According to r2SCAN+rVV10, NaLiHgBr4 (Imma, orthorhombic) has a Na quadrupolar asymmetry parameter η_Q of 0.12 and a lithium electric field gradient (V_zz) of 0.03 ×10²¹ V/m².
According to r2SCAN+U+rVV10, CuOsBr6 (C2/m) has an Os NQCC (absolute value) of 357 MHz and a position of the highest-frequency peak in the osmium NQR spectrum of 179 MHz.
At the DFT-r2SCAN level, Ba3Al2 (Cmmm, orthorhombic) shows a transport spin polarization of -21 %.
At the DFT-r2SCAN level, Ir-193 Mossbauer data on ScRhIrZn (Pmmm, orthorhombic) shows a quadrupole splitting ΔE_Q of Ir of -2.31 mm/s, an iridium electric field gradient (V_zz) of -14.9 ×10²¹ V/m² and an Ir quadrupolar asymmetry parameter η_Q of 0.22.